DFT results

r2SCAN+rVV10 run on RbK3Na2As2 (P3m1, No. 156), (11-20) surface, 10.6 Å film finished: γ_surf = 0.40 J/m^2
DFT-HSE06 run on Ba2SeTe (P4/mmm), (110) surface, 13.5 Å film finished: γ_surf = 0.25 J/m^2
PET-OMat-S (machine-learned potential) run on Cu2GeS2Te (Imm2), (100) surface, 5.9 Å film finished: γ_surf = 0.32 J/m^2
HSE12s run on Mg2Sc2Ir4B (I4/mmm, No. 139), (101) surface, 9.4 Å film (remark: doubtful: it includes the strain energy of another functional's geometry) finished: γ_surf = 1.74 J/m^2
DFT-PBEsol run on Ru3Ir2Co (P-3m1, No. 164), (10-10) surface, 6.9 Å film finished: γ_surf = 3.17 J/m^2
PET-OMat-S (machine-learned potential) run on Co2PtNi8 (C2/m, No. 12), (001) surface, 5.4 Å film finished: γ_surf = 2.60 J/m^2
DFT-HSE06 run on MgYPdAg (F-43m, No. 216), (110) surface, 12.0 Å film (remark: doubtful: it includes the strain energy of another functional's geometry) finished: γ_surf = 0.95 J/m^2
DFT-r2SCAN run on Co4NiIn5 (P4/mmm, No. 123), (110) surface, 4.4 Å film finished: γ_surf = 0.85 J/m^2
WC run on CoAgCu4 (P4mm, No. 99), (110) surface, 3.7 Å film (remark: doubtful: it includes the strain energy of another functional's geometry) finished: γ_surf = 1.96 J/m^2
DFT-HSE06 run on CaWO4 (P2/c, No. 13), (010) surface, 17.3 Å film finished: γ_surf = 0.35 J/m^2
DFT-PBEsol run on Y6GaTe5 (C2/m), (010) surface, 12.8 Å film finished: γ_surf = 0.74 J/m^2
BEEF-vdW run on MnNi3 (I4/mmm), (100) surface, 3.5 Å film (remark: not the ground state; doubtful: it includes the strain energy of another functional's geometry) finished: γ_surf = 1.98 J/m^2
DFT-r2SCAN run on NiAg2Zn5 (I4/mmm, No. 139), (100) surface, 8.0 Å film finished: γ_surf = 1.14 J/m^2
DFT-HSE06 run on Cd2Zn3S5 (C2), (100) surface, 17.6 Å film finished: γ_surf = 0.86 J/m^2
DFT-r2SCAN run on Pt4PdZn5 (P4/mmm, No. 123), (110) surface, 8.0 Å film finished: γ_surf = 1.76 J/m^2
vdW-DF2 run on NbV4W5 (P4/mmm, No. 123), (110) surface, 4.4 Å film (remark: doubtful: it includes the strain energy of another functional's geometry) finished: γ_surf = 2.41 J/m^2